Calculated properties

r²SCAN run on bcc V(110)/fcc Ir(111) interface, listed bottom to top, 15:14 surface-cell match, strain ≤ 1.8%, close-packed rows parallel (remark: this method missed its lab check; an idealized interface) finished: work of adhesion (between the lower V and the upper Ir) = 6.27 J/m²
r2SCAN+rVV10 run on bcc Mo(110) / one sheet of h-BN / bcc Mo(110) junction, stacking order bottom→top, 7:9:7 surface-cell matching, strains up to 1.3%, each layer's close-packed direction rotated by 6°, then 6°, relative to the one beneath, sheet aligned by its zigzag rows (remark: the same calculation in r2SCAN missed its lab check; an idealized interface; a layer is distorted or partly rebuilt) finished: work of adhesion (between the lower Mo and the h-BN) = 1.35 J/m²
vdW-DF-cx run on CsCl-type RuAl(110) / one sheet of h-BN / CsCl-type RuAl(110) junction, stacking order bottom→top, 5:12:5 surface-cell matching, strains up to 1.4%, each layer's close-packed direction rotated by 5°, then 5°, relative to the one beneath, sheet aligned by its zigzag rows (remark: the same calculation in r2SCAN missed its lab check; an idealized interface; a layer is distorted or partly rebuilt) finished: work of adhesion (between the lower RuAl and the h-BN) = 0.97 J/m²